{"formula": "Al₅InSb₂As₄", "sg": "P3m1", "xc": "PBEsol", "ΔE_f [eV atom⁻¹]": -0.26}
{"formula": "B2 VRu", "sg": "Pm-3m", "case": "+2.4% uniaxial strain along [111]", "xc": "WC", "D(E) averaged from about 0.2 eV below to about 0.2 eV above E_F [states/eV per atom]": 1.694, "average band velocity magnitude at E_F [10⁵ m/s]": 2.955}
{"formula": "H₃Se₂", "sg": "P1", "case": "at 2 GPa", "xc": "r2SCAN+D3(BJ)", "conduction-band effective mass [m₀]": 0.36}
{"formula": "WGe₂", "sg": "I4/mmm", "xc": "WC", "mean atomic volume [Å³/atom]": 15.0}